Computed values

Calculations on AlScHf₂O₇ (C2) with optB88-vdW (remark: doubtful) yield a harmonic average of the effective mass of holes over crystal directions of 2.529 mₑ.